| Formula | Space group | Case | Method | Remark | Result |
|---|---|---|---|---|---|
| monoclinic Nb3HfCN2 | No. 5 | molybdenum substitutional on niobium (Mo_Nb) (site 3 of 3), 1/15 substitution | optB88-vdW | doubtful: it includes the strain energy of another functional's geometry | substitution energy 0.92 eV |
| monoclinic Sn4Pb4S4TeSe3 | No. 8 | - | HSE06 | doubtful: the cells may differ in a second way, such as a distortion that only some of them made, so their differences needn't come from the stated change | calculated band gap 0.53 eV |